Calculated properties

When substitutional antimony on the germanium site (site 9 of 11) in SnGe₁₁ (tin germanide) (space group No. 1) (substituted fraction x = 1/33) is calculated with optB86b-vdW, the DOS near EF (about ±0.4 eV) is 0.182 states/eV per atom. We ran r²SCAN+rVV10 on NiCu₂Al intermetallic (space group No. 8) and found that its DOS near EF (about ±0.4 eV) is 0.478 states/eV per atom. When substitutional tungsten on the platinum site in A15 Nb₃Pt (substituted fraction x = 1/8) is calculated with HSE12s, the DOS near EF (about ±0.4 eV) is 0.774 states/eV per atom. We ran GGA-PBEsol on Ba₂IrAgC (barium iridium silver carbide) (space group No. 123) and found that its DOS near EF (about ±0.4 eV) is 0.444 states/eV per atom.